When a neutral Te atom on Ge's site in (2×1) phase of Cl-covered Ge(001) (1.28 nm² surface cell) is calculated with r2SCAN+rVV10 (remark: includes a rearrangement of the surface), the mean length of the Te atom's bonds to the host (in the third atomic layer (under a dimer row)) is 2.66 Å.